First-principles data

Crystal; Space group; System; Functional; Remark; Result
NbLiO3; R3c; LiNbO3 prototype, [10-1-1] tensile loading, all other stresses zero; r2SCAN; not checked against measurements; engineering strain at the peak of the tensile stress–strain curve 8.8 %
reaction TiCpCl* → TiCl* + (Cp)* on Si-terminated C54-TiSi2(111) precovered with 8.8 Si per nm²; -; in-plane cell area 1.36 nm²; RPBE//rev-vdW-DF2; this method puts whole depositions too far uphill; ΔE_rxn (species adsorbed separately) 0.98 eV
the gas-phase dissociation Al(O2CH) → Al + O2CH; -; -; CCSD(T)//ωB97X-D3(BJ); not checked against measurements; BDE(0 K) 5.51 eV
Pca2₁ ZrO2 with 6.25% Sc on cation sites, compensated by vacancies on 1.56% of O sites; -; (001) thin film, in-plane biaxial strain +3%, one Zr30Sc2O63 quasirandom supercell, homogeneous ferroelectric switching along the polar/spacer layer-exchange path; r2SCAN+rVV10; -; "volume per cation site at the transition state 35.56 Å³; theoretical Eg (at the transition state) 3.91 eV"
the reaction MoO2* → MoO* + O* on Mo(110) precovered with 10.7 O per nm²; -; 1.12 nm² cell; optB88-vdW//rev-vdW-DF2; "this method puts whole depositions too far uphill; the layer rearranges into a higher form than its reference, and a lower one may exist; an adsorbed state may be short-lived; the layer has a lower arrangement that the search missed"; ΔE_rxn (species adsorbed separately) -0.61 eV
isolated neutral Al–Cu atom pair; -; lowest state identified, spin-unrestricted SCF; scalar-relativistic r2SCAN; -; "total spin squared ⟨S²⟩ at an interatomic distance of 1.1 Å 2.02; total spin squared ⟨S²⟩ at an interatomic distance of 1.2 Å 2.02; total spin squared ⟨S²⟩ at an interatomic distance of 1.3 Å 2.02; total spin squared ⟨S²⟩ at an interatomic distance of 1.4 Å 2.02; total spin squared ⟨S²⟩ at an interatomic distance of 1.5 Å 0.00; total spin squared ⟨S²⟩ at an interatomic distance of 1.6 Å 0.00"
gaseous MoH3; -; name: molybdenum trihydride; ωB97M-V without VV10//ωB97X-D3(BJ); not checked against measurements; mean static electronic polarizability volume α′ 7.57 Å³
P63mc ZnO containing 1.2×10²¹ cm⁻³ of Ge_Zn substitutional defects (2.78% of Zn sites); -; periodic dopants in the neutral charge state, lattice vectors of the r2SCAN-relaxed undoped host, spin-orbit effects omitted; HSE06 on r2SCAN geometries; not checked against measurements; cell volume times rms matrix element of the dopant potential between conduction states separated by 0.60 Å⁻¹ and lying 1.05 eV from the band edge 150 eV Å³